Compound & Space group & Functional & Formation energy from the elements [eV/atom] \\
\hline
AlBiK & Immm & r2SCAN & -0.21 \\